HfO2 [Pca21, no. 29], As on the O site, on the 4a site with 3 Hf + 1 O neighbours at a mean 2.21 Å; G₀W₀@r²SCAN + r²SCAN relaxation energies (remark: a charge may not be stable; the host's gap may be too narrow; not converged with the cell's size; not checked against measurements); E(+/0) - E_VBM: 3.44 eV; E(0/-) - E_VBM: 3.44 eV
3C-SiC, W interstitial defect; HSE06 (remark: a lower state may be missing; spin-orbit coupling matters here, and is left out; less sure for a partly filled d or f shell; a charge may not be stable; this method missed its lab check); E(4+/3+) - E_VBM: 0.30 eV; E_CBM - E(4+/3+): 1.93 eV
α-Si3N4 [P31c], interstitial Ta; DD-RSH-CAM (remark: a lower state may be missing; spin-orbit coupling matters here, and is left out; less sure for a partly filled d or f shell; an unsure finite-size correction; the carriers may be the host's own; a charge may not be stable; this method missed its lab check); E(3-/5-) - E_VBM: 6.74 eV; E_CBM - E(3-/5-): 0.51 eV